Crystal & Case & Functional & Remark & Binding energy to the surface (negative if bound) [eV] \\
\hline
Zr(NMe2)4 adsorbed on hydroxylated monoclinic HfO2(-111), with 2.3 terminal OH and 2.3 bridging OH per nm² & coverage 0.76 per nm², intact & r2SCAN+rVV10 & not checked against measurements; at best metastable, as a reacted form is lower in r2SCAN+rVV10 & -3.22 \\
iPrOH adsorbed on α-cristobalite SiO2(101) with 4.9 single silanols per nm² & coverage 0.61 per nm², intact & r2SCAN+rVV10 & this method missed its lab check & -0.92 \\